First-principles data

aqueous cleavage of the Si-Si bond of Si(OSiH3)2(SiH3)-SiH3 (a cluster model of silicon under its native oxide) by F⁻, with 3 extra explicit water molecules and 1 M etchant, via an associative route by LC-ωPBE-D3(BJ)/SMD//B3LYP-D4 (remark: this method missed its lab check; rough, as its top isn't a saddle) => largest free energy barrier at 25 °C measured from the reactants or any preceding minimum 76.2 kJ mol⁻¹, common logarithm of the transition-state theory (TST) rate per bond per second in 1 molar etchant at 25 °C -0.5